Q: What does r2SCAN+rVV10 shifted to the HSE06 gap give for Tl3TiCl7 [Cm, No. 8]?
A: The refractive index at 589 nm (nearly perpendicular to the bc plane) is 2.20, the refractive index at 589 nm (along b) is 2.38 and the refractive index at 589 nm (at 5° from c) is 2.55.

Task: estimate the r2SCAN meta-GGA result for Li3AmP2 [P-3m1, No. 164].
Answer: plasma frequency 2.52 eV, rms Fermi velocity 2.81 ×10⁵ m/s, resistivity times mean free path 22.7 ×10⁻¹⁶ Ω m², lowest plasma frequency 0.99 eV, highest plasma frequency 3.00 eV and resistivity times mean free path along best axis 16.4 ×10⁻¹⁶ Ω m²